{"formula": "MoO2Br2 adsorbed on the Mo (110) facet", "xc": "detailed balance with unit sticking on r2SCAN+rVV10//rev-vdW-DF2", "remark": "the same calculation in rev-vdW-DF2 missed its lab check on binding energies", "desorption rate constant at 200 °C, log10(k/s⁻¹)": -45.5, "desorption rate constant at 300 °C, log10(k/s⁻¹)": -34.4, "desorption rate constant at 400 °C, log10(k/s⁻¹)": -26.6}
{"formula": "Co(acac)2 adsorbed on Co/Si-terminated CoSi2(110)", "case": "acac: acetylacetonate", "xc": "detailed balance with unit sticking on rev-vdW-DF2", "remark": "this method missed its lab check on binding energies", "desorption rate constant at 200 °C, log10(k/s⁻¹)": -11.6, "desorption rate constant at 300 °C, log10(k/s⁻¹)": -6.0, "desorption rate constant at 400 °C, log10(k/s⁻¹)": -2.0}
{"formula": "MoBr4 adsorbed on Mo/Si-terminated tetragonal MoSi2(110)", "xc": "detailed balance with unit sticking on rev-vdW-DF2", "remark": "this method missed its lab check on binding energies", "desorption rate constant at 200 °C, log10(k/s⁻¹)": -38.5, "desorption rate constant at 300 °C, log10(k/s⁻¹)": -28.6, "desorption rate constant at 400 °C, log10(k/s⁻¹)": -21.7}
{"formula": "Al(CH3)2Cp adsorbed on Al-terminated Al3Ta(110)", "xc": "detailed balance with unit sticking on optB88-vdW//rev-vdW-DF2", "remark": "the same calculation in rev-vdW-DF2 missed its lab check on binding energies; some starts fell apart, so it may be short-lived", "desorption rate constant at 200 °C, log10(k/s⁻¹)": 4.3, "desorption rate constant at 300 °C, log10(k/s⁻¹)": 6.9, "desorption rate constant at 400 °C, log10(k/s⁻¹)": 8.7}
{"formula": "Al(acac)(CH3)2 adsorbed on Al-terminated RuAl(100)", "case": "acac: acetylacetonate", "xc": "detailed balance with unit sticking on r2SCAN+rVV10//rev-vdW-DF2", "remark": "the same calculation in rev-vdW-DF2 missed its lab check on binding energies", "desorption rate constant at 200 °C, log10(k/s⁻¹)": -7.6, "desorption rate constant at 300 °C, log10(k/s⁻¹)": -2.7, "desorption rate constant at 400 °C, log10(k/s⁻¹)": 0.7}
{"formula": "CH2CCHCCH/NiSi(111) with mixed Ni/Si termination", "xc": "detailed balance with unit sticking on rev-vdW-DF2", "remark": "this method missed its lab check on binding energies", "desorption rate constant at 200 °C, log10(k/s⁻¹)": -25.7, "desorption rate constant at 300 °C, log10(k/s⁻¹)": -17.7, "desorption rate constant at 400 °C, log10(k/s⁻¹)": -12.1}
{"formula": "surface-bound NiI2 on silicon-terminated NiSi2(111)", "xc": "detailed balance with unit sticking on optB88-vdW//rev-vdW-DF2", "remark": "the same calculation in rev-vdW-DF2 missed its lab check on binding energies", "desorption rate constant at 200 °C, log10(k/s⁻¹)": -19.9, "desorption rate constant at 300 °C, log10(k/s⁻¹)": -13.4, "desorption rate constant at 400 °C, log10(k/s⁻¹)": -8.9}
{"formula": "(CH3)2NNH2 adsorbed on the W (110) facet", "xc": "detailed balance with unit sticking on optB88-vdW//rev-vdW-DF2", "remark": "the same calculation in rev-vdW-DF2 missed its lab check on binding energies", "desorption rate constant at 200 °C, log10(k/s⁻¹)": -1.2, "desorption rate constant at 300 °C, log10(k/s⁻¹)": 2.1, "desorption rate constant at 400 °C, log10(k/s⁻¹)": 4.4}
{"formula": "CH3CH(CH3)CH3 adsorbed on N-terminated ε-TaN(10-11)", "xc": "detailed balance with unit sticking on optB88-vdW//rev-vdW-DF2", "remark": "the same calculation in rev-vdW-DF2 missed its lab check on binding energies", "desorption rate constant at 200 °C, log10(k/s⁻¹)": 8.3, "desorption rate constant at 300 °C, log10(k/s⁻¹)": 9.6, "desorption rate constant at 400 °C, log10(k/s⁻¹)": 10.5}
{"formula": "AlH2(MeCp) adsorbed on Al/Sc-terminated Al3Sc(111)", "xc": "detailed balance with unit sticking on rev-vdW-DF2", "remark": "this method missed its lab check on binding energies; some starts fell apart, so it may be short-lived", "desorption rate constant at 200 °C, log10(k/s⁻¹)": -0.5, "desorption rate constant at 300 °C, log10(k/s⁻¹)": 2.7, "desorption rate constant at 400 °C, log10(k/s⁻¹)": 4.9}
{"formula": "AlH2(CH3)/CoAl(110) with mixed Al/Co termination", "xc": "detailed balance with unit sticking on rev-vdW-DF2", "remark": "this method missed its lab check on binding energies", "desorption rate constant at 200 °C, log10(k/s⁻¹)": -22.4, "desorption rate constant at 300 °C, log10(k/s⁻¹)": -15.7, "desorption rate constant at 400 °C, log10(k/s⁻¹)": -11.1}
{"formula": "O2 adsorbed on the Rh (211) facet", "xc": "detailed balance with unit sticking on RPBE//rev-vdW-DF2", "remark": "the same calculation in rev-vdW-DF2 missed its lab check on binding energies; some starts fell apart, so it may be short-lived", "desorption rate constant at 200 °C, log10(k/s⁻¹)": -0.4, "desorption rate constant at 300 °C, log10(k/s⁻¹)": 2.5, "desorption rate constant at 400 °C, log10(k/s⁻¹)": 4.5}